Computed values

indium(II) telluride (InTe) [P63/mmc] / r²SCAN+rVV10 (remark: without LO-TO splitting) / top zone-centre optical mode 207 cm^-1
Mg2Ga2Se2S3 [P-3m1] / r²SCAN+rVV10 (remark: without LO-TO splitting) / top zone-centre optical mode 462 cm^-1
Tl5Te2Br [I4/mcm] / r²SCAN+rVV10 (remark: has imaginary modes; without LO-TO splitting) / top zone-centre optical mode 107 cm^-1
LuSn2 [Cmcm] / DFT-r2SCAN (remark: without LO-TO splitting) / top zone-centre optical mode 167 cm^-1
divanadium trisulfide (V2S3) [P-1] / DFT-r2SCAN (remark: without LO-TO splitting) / top zone-centre optical mode 375 cm^-1
SrCaZnP2 [Cmc21] / DFT-r2SCAN (remark: without LO-TO splitting) / top zone-centre optical mode 310 cm^-1
L-antimony(III) oxide fluoride [Pnma] / r²SCAN+rVV10 (remark: without LO-TO splitting) / top zone-centre optical mode 619 cm^-1
strontium hafnium oxide (SrHfO3) [P4/mbm] / DFT-r2SCAN (remark: has imaginary modes; without LO-TO splitting) / top zone-centre optical mode 796 cm^-1
LaFeN2 [P3121] / DFT-r2SCAN (remark: without LO-TO splitting) / top zone-centre optical mode 705 cm^-1
AlSiAsSe [P3m1] / r²SCAN+rVV10 (remark: without LO-TO splitting) / top zone-centre optical mode 500 cm^-1
cesium europium tribromide (CsEuBr3) [Pnma] / r²SCAN+rVV10 (remark: without LO-TO splitting) / top zone-centre optical mode 157 cm^-1
SmCrO4 [I4122] / r²SCAN+U (remark: without LO-TO splitting) / top zone-centre optical mode 888 cm^-1
TaRu3 [Pm-3m] / DFT-r2SCAN (remark: without LO-TO splitting) / top zone-centre optical mode 203 cm^-1
scandium sesquitelluride (Sc2Te3) [P21/m] / r²SCAN+rVV10 (remark: without LO-TO splitting) / top zone-centre optical mode 271 cm^-1
Ca3Cu2O4Cl2 [I4/mmm] / DFT-r2SCAN (remark: without LO-TO splitting) / top zone-centre optical mode 615 cm^-1
SrCuSF [P4/nmm] / DFT-r2SCAN (remark: without LO-TO splitting) / top zone-centre optical mode 328 cm^-1